We ran transition-state theory on optB88-vdW//r²SCAN+rVV10 on the reaction Ru(tmm)(CO)3 → Ru(tmm)(CO)2* + CO* (Ru(tmm)(CO)3 = tricarbonyl(trimethylenemethane)ruthenium) at a full inhibitor layer of butylamine (bound by BuNH2 → C4H10N* + ½ H2; 6.1 per nm²), less one molecule per cell, on bare Cu(111) (1.48 nm² cell, gas at 10 Pa) (remark: not checked against measurements; an unconfirmed saddle; with estimated vibrations) and found that its activation energy of the reaction from the adsorbed state, from the local Arrhenius slope at 250 °C is 3.10 eV, its log10 of the surface reaction rate constant relative to the adsorbed state, k in s⁻¹, T = 250 °C is -16.8, its log10 kr (reverse reaction, kr in s⁻¹) at 250 °C is 12.1 and its log10 of the gross forward rate per site in s⁻¹ at 250 °C, not corrected for the reverse reaction is -24.5.
When decomposition of adsorbed Ir(CH2CHCH2)(CO) to adsorbed Ir(CH2CHCH2) and adsorbed CO on Al/Ir-terminated IrAl(110) is calculated with rev-vdW-DF2 (remark: this method puts whole depositions too far uphill), the energy of reaction with all species adsorbed separately is 0.01 eV.
We ran r²SCAN with half a core hole on an O atom (neighbours Zn at 1.92 Å (which has 4 O), Ga at 1.94 Å (5 O), In at 2.19 Å (5 O), In at 2.35 Å (6 O); 3.21 Å from the defect) at an O vacancy (charge +2; the missing O was bonded to 1 Ga and 2 Zn; nearest metals Zn at 2.4 Å, Ga at 2.5 Å, Zn at 2.7 Å, Zn at 3.0 Å and Zn at 3.4 Å) in a-In–Ga–Zn–O with cation ratio In:Ga:Zn = 5:1:3 (spectrum broadened by 1 eV, photon energies calibrated using the experimental ZnO peak) (remark: such values missed their lab check; a learned potential made the glass; includes a lasting rearrangement of the glass) and found that its O K-edge absorption onset at a cross section of 0.25 Mb is 531.79 eV, its O K-edge absorption centroid position in the 528–548 eV window is 538.78 eV, its oxygen K-edge absorption peak energy (1st of 4 peaks) is 534.1 eV, its O K-edge photoabsorption peak location (no. 2 of 4) is 536.1 eV, its E_peak (O K-edge absorption, peak 3 of 4) is 537.6 eV and its O K-edge XANES peak energy (peak 4 of 4) is 540.0 eV.
When Sc in place of one Ru atom 4.2 Å below the Ru(0001) surface is calculated with rev-vdW-DF2, the Sc height above the topmost atoms of the clean surface is -4.19 Å, the Sc off-centering distance is 0.01 Å, the distance between Sc and the closest Ru atom is 2.71 Å, the net charge on scandium (Bader partitioning) is 1.34 e and the greatest distance moved by a host atom is 0.09 Å.
When the 60° dislocation with Burgers vector 1/2⟨110⟩ in aluminium (Fm-3m, #225) (b = 1/2⟨110⟩, line direction ⟨110⟩, slip plane (111), periodic dislocation dipole, core separation 24 Å) is calculated with DFT (PBEsol) (remark: not checked against measurements; the shear moduli aren't converged; includes a splitting whose width the cell sets), the Ec at r0 = b is 0.077 eV/Å.
We ran rev-vdW-DF2 on CH3NH2* → CH2NH2* + H* on W(110) (remark: this method missed its lab check) and found that its activation barrier relative to the adsorbed reactant is 0.70 eV and its transition-state energy referenced to the vapour-phase reactant is -0.69 eV.
When In on the Ge site (In_Ge) in α-germanium(II) telluride (R3m, #160) is calculated with r²SCAN+rVV10, the net atomic charge of In from Bader analysis, defect charge state 0 is 0.65 e and the net atomic charge of In from Bader analysis, defect charge state -1 is 0.52 e.
When an H atom (neighbours Zn at 1.70 Å (which has 4 O); nearest O at 2.25 and 2.33 Å) with the most spin in its sphere at interstitial H (charge 0; as H on metal; nearest metals Zn at 1.7 Å, In at 2.5 Å, In at 2.7 Å, Zn at 2.9 Å and In at 3.1 Å) in a-In–Ga–Zn–O with cation ratio In:Ga:Zn = 4:1:1 is calculated with HSE06 on r²SCAN geometries (remark: a learned potential made the glass; the structure isn't a minimum in HSE06; this form is never the stable one in HSE06), the s-like net spin within the atom's PAW radius is 0.255 electrons.